- amorphous SiO2 with 4.1 OH per 100 Å² of surface, reaction O-H* + Hf(OiPr)4 → O-Hf(OiPr)3* + iPrOH (Hf(OiPr)4 = tetraisopropoxohafnium) at a full inhibitor layer of acetic acid (bound by AcOH + OH* → C2H3O2* + H2O; 3.4 per nm²), 1.45 nm² cell, gas at 10 Pa: transition-state theory on ωB97M-V//r2SCAN+rVV10 (remark: not checked against measurements; from a constrained structure, not a true saddle; one patch of a glass that a learned potential made; the slab has a lower form; the true top may be higher; with estimated vibrations) Arrhenius activation energy of the reaction from the adsorbed state (250 °C) 0.94 eV, log10 of the rate constant of the reaction from the adsorbed state in s⁻¹ (250 °C) 5.0, log10 of the reverse rate constant in s⁻¹ (250 °C) 8.2, log10 of the reaction probability per collision (250 °C) -1.0
- a-Si3N4 with 4.3 NH2/nm² and 4.3 NH/nm², reaction N-H* + HfCp(NMe2)3 → N-Hf(C5H5)(NMe2)2* + HNMe2 (HfCp(NMe2)3 = (cyclopentadienyl)tris(dimethylamido)hafnium) at a full inhibitor layer of 2,2,6,6-tetramethyl-3,5-heptanedione (enol) (bound by Hthd + NH2* → C11H19O2* + NH3; 1.7 per nm²), less one molecule per cell,, 1.16 nm² cell, gas at 10 Pa: transition-state theory on rev-vdW-DF2//r2SCAN+rVV10 (remark: not checked against measurements; its edge-sharing tetrahedra may be unusually reactive; one patch of a glass that a learned potential made; the reference layer relaxed to a lower form; the slab has a lower form; with estimated vibrations) Arrhenius activation energy of the reaction from the adsorbed state (250 °C) 1.04 eV, log10 of the rate constant of the reaction from the adsorbed state in s⁻¹ (250 °C) 0.4, log10 of the reverse rate constant in s⁻¹ (250 °C) 11.0, log10 of the reaction probability per collision (250 °C) -11.8